crystal & symmetry & system & functional & remark & result \\
\hline
amorphous In-Zn oxide (In:Zn = 1:2) & - & In atom (bonded to 6 O; 3.74 Å from the defect) at an O vacancy holding one H (charge -1; as H on metal; the missing O was bonded to 2 In and 2 Zn; nearest metals Zn at 1.9 Å, In at 2.1 Å, In at 2.3 Å, Zn at 2.7 Å and Zn at 3.2 Å) & LAK on r2SCAN geometries & such values missed their lab check, which had only other elements; a learned potential made the glass; it may ionize in a larger cell; metals trap two of the electrons, and in HSE06 such forms are almost never as stable as charge +1 & quadrupole coupling C_Q of ¹¹⁵In 227 MHz \\
wurtzite gallium nitride & P6$_3$mc, hexagonal & $\mathrm{S_{N}}$–$\mathrm{V_{Ga}}$, charge -2, Cs symmetry, local vibrational mode: the 2nd highest of 4, in a phonon gap & r²SCAN & its lab check passed, but had no case like this & isotope shift of the harmonic wavenumber (³⁴S in place of ³²S at the defect's S) -5.4 cm-1 \\
antipolar orthorhombic Pbca ZrO$_2$ with a lutetium cation fraction of 6.25% and a compensating oxygen-vacancy concentration of 1.56% of O sites & - & polar-phase (111) in-plane lattice, ε$_∥$ = -2%, this phase in its lowest-energy epitaxial orientation, single quasirandom Zr$_{30}$Lu$_2$O$_{63}$ supercell & GGA-PBEsol & not checked against measurements & shortest edge of the pseudocubic cell 4.999 Å; middle edge of the pseudocubic cell 5.064 Å; longest edge of the pseudocubic cell 5.214 Å \\
C dangling bond (backed by three Si, a C adatom over a second-layer C) with added H near the interface of nitrided SiO2 on the polar faces of 4H-SiC & - & 0.4 Å into the amorphous SiO$_2$ from interface 1, the Si face, (0001), of 4H-SiC against nitrided SiO$_2$ & HSE & one site in one model; shallow levels aren't counted; a lower structure may be missing; the defect moves or rebonds away from this site; a nearby site is lower; a lower state of another sort isn't counted & stable charge with the Fermi level at the VBM of 4H-SiC 2 e; stable charge with the Fermi level at the CBM of 4H-SiC 0.00 e \\
isolated slab of 4 cation layers cleaved from bulk rutile GeO$_2$ (P42/mnm) along the (110) plane & - & p(2×1), both faces with 1 O replaced by 2 F apiece, per 36 Å² cell & r2SCAN+rVV10 & not checked against measurements & surface stress along the cell's 5.75 Å edge (positive if tensile) 2.38 N/m; surface stress perpendicular to the cell's 5.75 Å edge (positive if tensile) 0.33 N/m; magnitude of the shear surface stress along the cell's 5.75 Å edge 0.00 N/m \\
amorphous InGa$_3$Zn$_2$O$_8$ capped with amorphous Al$_2$O$_3$ & - & O atom (bonded to 3 Al at 1.75 to 1.96 Å; 2.3 Å from the defect's centre; 5.4 Å into the amorphous Al2O3 from the other interface) at an O vacancy (charge +2; 5.2 Å into the amorphous Al2O3 from the interface) in a stack & r2SCAN ΔSCF on HSE06 geometries & atoms' shifts narrowly missed their lab check; one small model of the interface & core-level O 1s binding-energy shift (relative to the same atom without the defect) 0.94 eV \\
anatase TiO$_2$ co-doped with 2 Zn and 4 Sb on Ti sites per 12 formula units & - & lowest arrangement found, stress-free, space group Cc, the ideal anatase cell's axes a ≤ b, single domain at 0 K and fixed strain & GGA-PBEsol & the same calculation in r2SCAN+rVV10 missed its lab check & permittivity between fields of ±1 MV/cm (along b) 37.0; polarization induced by 1 MV/cm (along b, in the stiffer sense) 3.17 μC/cm²; energy density stored at 1 MV/cm (along b, in the stiffer sense) 1.56 J/cm³; polarization induced by 1 MV/cm (along b, in the softer sense) 3.20 μC/cm²; energy density stored at 1 MV/cm (along b, in the softer sense) 1.58 J/cm³ \\
bare (0001) surface of α-Al$_2$O$_3$ & - & C atom (bonded to 3 H and Al, and to Al of the surface) of intact adsorbed AlMeCl2, surface concentration Γ = 0.73 nm⁻² & PBEsol ΔSCF on r2SCAN+rVV10 geometries & not checked against measurements & core-level C 1s binding-energy shift (relative to C bonded to 3 H and Al in gaseous AlMeCl2) -0.83 eV \\
O_i point defect near the interface of a-HfO$_2$ on a-Al$_2$O$_3$ & - & 5.1 Å inside a-Al$_2$O$_3$ from interface 2, coordinated by 2 O (q = +2) or 3 Al (q = -2), E$_F$ = E$_V$ of a-HfO$_2$, O$_2$ molecule reference & r²SCAN & one site in one model; its depth differs with its charge; not checked against measurements & formation energy (charge +2) 1.03 eV; formation energy (charge +1) 1.20 eV \\
a-InGaZnO$_4$ cooled at a rate of 3 × 10¹² K/s & - & O atom (bonded to 2 In and 1 Ga; 3.29 Å from the defect) at interstitial H (charge +1; as a hydroxyl; nearest metals Ga at 2.2 Å, Zn at 2.4 Å, Zn at 2.4 Å, Zn at 2.5 Å and In at 2.7 Å) & r²SCAN & such values missed their lab check; a learned potential made the glass & quadrupole coupling C_Q of ¹⁷O 2.95 MHz; field-gradient asymmetry η 0.32 \\
amorphous In-Zn oxide (In:Zn = 2:1) & - & O atom (bonded to 3 In and 1 Zn; 3.96 Å from the defect) at interstitial H (charge -1; as a hydroxyl; nearest metals Zn at 2.4 Å, Zn at 2.5 Å, In at 2.7 Å, In at 2.8 Å and In at 3.0 Å) & r²SCAN & such values missed their lab check; a learned potential made the glass; metals trap two of the electrons, and in HSE06 such forms are almost never as stable as charge +1; includes a lasting rearrangement of the glass; the sign means little, as η is near 1 & quadrupole coupling C_Q of ¹⁷O -3.46 MHz; field-gradient asymmetry η 0.95 \\
amorphous In-Ga-O with In:Ga = 1:5 & - & Ga atom (bonded to 4 O; 3.55 Å from the defect) at an O vacancy holding two H (charge +2; as one H on metal and a hydroxyl; the missing O was bonded to 1 In and 2 Ga; nearest metals Ga at 1.8 Å, Ga at 1.9 Å, In at 2.3 Å, Ga at 3.1 Å and Ga at 3.3 Å) & r²SCAN & such values missed their lab check; a learned potential made the glass & quadrupole coupling C_Q of ⁷¹Ga -25.7 MHz; field-gradient asymmetry η 0.65 \\
CH3CH2O adsorbed on Rh(111) precovered with 2.5 Me-amd per nm² & - & 1.57 nm² cell, Me-amd: N,N'-dimethylacetamidinate & RPBE//rev-vdW-DF2 & the same calculation in rev-vdW-DF2 missed its lab check on clean surfaces & formation energy (against CH4(g), H2O(g) and H2(g)) 2.87 eV \\
Al$_7$GaN$_8$ & Cm, monoclinic & vanadium substituting for Al, chemically ordered alloy, 4b site, 4 N neighbors, mean bond length 1.89 Å & r²SCAN & - & distance from the V atom to its nearest neighbour, N (charge -1) 2.05 Å; displacement of the V atom from the lattice site (charge -1) 0.07 Å \\
WOCl$_4$* + Si* → WOCl$_3$* + SiCl* on Si-terminated tetragonal WSi$_2$(112) with a Si precoverage of 14.5 per nm² & - & simulation cell of 1.24 nm² in the surface plane & rev-vdW-DF2 & this method missed its lab check on clean surfaces' barriers; the surface itself rearranges; the search may have missed a lower arrangement of the layer; the clean surface was searched harder than the layer; only an estimate, as no saddle converged & energy of the transition state less that on the clean surface, both relative to the gas 0.80 eV \\
amorphous In-Ga-O with In:Ga = 3:1 & - & In atom (bonded to 6 O; 2.98 Å from the defect) at interstitial H (charge -1; as H on metal; nearest metals Ga at 1.6 Å, In at 2.3 Å, In at 3.0 Å, Ga at 3.4 Å and In at 3.5 Å) & r²SCAN & such values missed their lab check, which had only other elements; a learned potential made the glass; usually not the lowest form at this charge; includes a lasting rearrangement of the glass & quadrupole coupling C_Q of ¹¹⁵In -194 MHz; field-gradient asymmetry η 0.38 \\
bare wurtzite ZnO(10-10) & - & reaction InMe3 → InMe2* + Me* (dissociative adsorption), 1.34 nm² cell & transition-state theory on r2SCAN+rVV10 & this method missed its lab check on barriers; a lower path may exist & log10 of the rate constant of crossing the barrier in s⁻¹ (from the adsorbed state, 100 °C) 4.3; log10 of the rate constant of crossing the barrier in s⁻¹ (from the adsorbed state, 200 °C) 5.9; log10 of the rate constant of crossing the barrier in s⁻¹ (from the adsorbed state, 300 °C) 7.0; log10 of the rate constant of crossing the barrier in s⁻¹ (from the adsorbed state, 400 °C) 7.7 \\
polar orthorhombic ZrO$_2$ (space group Pca2₁) & - & (011) film under +3% biaxial strain, lowest of the unconstrained polarization-reversal paths found, 32 f.u. reversed & r2SCAN+rVV10 & not checked against measurements; the path passes a structure below both polar states & switching barrier 19.9 meV per formula unit \\
hafnia & Pca2$_1$, orthorhombic & $\mathrm{O_{i}}$–$\mathrm{O_{i}}$, charge 0, at a 3-fold site of O, C1 symmetry, local vibrational mode: the highest of 2, mainly a stretch of O-O & r²SCAN & its lab check passed, but had no case like this & isotope shift of the harmonic wavenumber (¹⁸O in place of ¹⁶O at both of the defect's O) -21.1 cm-1; isotope shift of the harmonic wavenumber (¹⁸O in place of ¹⁶O at an O 1.46 Å from the defect's O) -29.8 cm-1 \\
a parallel bilayer of MoSi2N4 midway between AbBcBbA BcCaCcB and AbBcBbA CaAbAaC stacking & - & under a vertical pressure of 1 GPa, sites lettered from the bottom, anions in capitals & r2SCAN+rVV10 & not checked against measurements & energy (enthalpy) relative to AbBcBbA BcCaCcB stacking 16.02 meV per unit cell; interlayer spacing between the facing atomic planes 2.988 Å \\
Ga-doped InSb (F-43m, 4.5×10²⁰ cm⁻³, 3.12% of In sites substituted) & - & periodically arranged neutral impurities, cell dimensions from r2SCAN+rVV10 for the undoped crystal, no spin-orbit interaction & HSE06 on r2SCAN geometries & not checked against measurements & band velocity relative to the undoped band's (corrected for the array's band folding, conduction band, at the level that one electron per dopant would reach) 1; spectral weight kept by the unfolded band (conduction band, at the level that one electron per dopant would reach) 99 %; share of the band on Ga (conduction band, at the level that one electron per dopant would reach) 2.7 %; share of the band on the replaced atom before doping (conduction band, at the level that one electron per dopant would reach) 1.7 % \\
a-In–Ga–Zn–O with cation ratio In:Ga:Zn = 1:3:2 & - & nearest metal to an H on metal at an O vacancy holding two H (charge 0) & LAK ΔSCF on r2SCAN geometries & not checked against measurements; a learned potential made the glass; some sites aren't minima in HSE06; some sites include a lasting rearrangement of the glass & core-level Ga 2p binding-energy shift (relative to its element's mean in the defect-free film, mean over 10 sites where that is Ga) 0.07 eV; core-level Ga 2p binding-energy shift (relative to its element's mean in the defect-free film, lowest of 10 sites where that is Ga) -0.36 eV; core-level Ga 2p binding-energy shift (relative to its element's mean in the defect-free film, highest of 10 sites where that is Ga) 0.57 eV; scatter (1σ) of the core-level Ga 2p binding-energy shift (over 10 sites where that is Ga) 0.30 eV \\
I substituted for a single top-layer atom at the (100) face of ferromagnetic Ni & - & I shifts off the site during geometry optimization & r2SCAN+rVV10 on rescaled rev-vdW-DF2 geometries & the same calculation in rev-vdW-DF2 missed its lab check on pure metals; metastable, as the impurity lies lower away from the site & substitution energy (I taken from gaseous HI minus ½ H2, Ni returned to ferromagnetic solid Ni) -2.02 eV; segregation energy (from the like site 5.2 Å deep, negative if this site is favored) -4.63 eV \\
amorphous In-Ga-O with In:Ga = 2:1 & - & O atom (bonded to 4 In; to 5 In without the defect; 2.76 Å from the defect) at an O vacancy holding one H (charge +1; as H on metal; the missing O was bonded to 4 In; nearest metals In at 2.0 Å, In at 2.2 Å, In at 2.3 Å, In at 2.6 Å and In at 3.6 Å) & r²SCAN & such values missed their lab check; a learned potential made the glass & quadrupole coupling C_Q of ¹⁷O -2.15 MHz; field-gradient asymmetry η 0.30 \\